{"formula": "MoSSe", "sg": "P-3m1", "xc": "vdW-DF-cx", "theoretical smallest direct gap [eV]": 1.590}
{"formula": "Mo3VSe8", "sg": "Pmm2", "xc": "PBE+D3(BJ)", "density of states within about 0.4 eV of the Fermi level [states/eV per atom]": 0.284}